Sb2XeF12 (P21): theory against experiment

Density: calculated: r2SCAN+rVV10 4.07 g/cm³ | experiment: 3.69 g/cm³ (monoclinic)